Simulation summary

formula & case & theory & remark & result \\
\hline
bare GaN(10-10) & ordered monolayer of the amine C18H39N (R-NH2 → RNH2*, R = octadecyl), 4.06 molecules per nm², 2 per cell & BEEF-vdW on rev-vdW-DF2 geometries & this kind of calculation missed its lab check; such changes were mostly too negative; protons moved, so the layer isn't quite the equation's product & Φ$_{coated}$ − Φ$_{uncoated}$ (step in E$_{vac}$ at zero band bending) -1.59 eV \\
clean Ni(111) & ordered monolayer of the thiol C10H5F17S (R-SH → RS* + ½ H2, R = 1H,1H,2H,2H-perfluorodecyl), 2.75 molecules per nm², 1 per cell & BEEF-vdW on rev-vdW-DF2 geometries & this kind of calculation missed its lab check; such changes were mostly too negative & work function shift ΔΦ on coating 0.11 eV \\